C5NbTa2W2 (space group C2/m, no. 12) by PET-OMAD-S (machine-learned potential) → bulk modulus K 314 GPa